crystal; case; theory; remark; result
Al on Ga's site with added F near the interface of amorphous SiO2 on amorphous InGaZnO4 (model 2); 2.3 Å into the a-InGaZnO4 from interface 1; HSE06; "one site in one model; its depth differs with its charge"; "M_tot (spin) for charge state +2 1 μB; Hirshfeld spin population of the most spin-polarized atom, O, charge state +2 0.57 μB"
C vacancy near the interface of SiO2 on 4H-SiC(11-20); at a depth of 5.3 Å in the 4H-SiC from interface 2, site bound to 4 Si; HSE06; one site in one model; "M_tot (spin) for charge state -1 1 μB; minimum Si–Si distance across the vacancy (q = -1) 2.56 angstrom; Hirshfeld spin population of the most spin-polarized atom, Si, charge state -1 0.18 μB"